Computed values

Crystal & Space group & Method & Result \\
\hline
potassium hexafluorotitanate(IV) & P$\bar{3}$m1, no. 164 & r2SCAN & rms displacement along one axis at 298 K (K) 0.139 Å; rms displacement along one axis at 298 K (Ti) 0.105 Å; rms displacement along one axis at 298 K (F) 0.148 Å \\
CsPd$_2$F$_5$ & Imma, no. 74 & r2SCAN & rms displacement along one axis at 298 K (Cs) 0.155 Å; rms displacement along one axis at 298 K (Pd) 0.108 Å; rms displacement along one axis at 298 K (F) 0.151 Å \\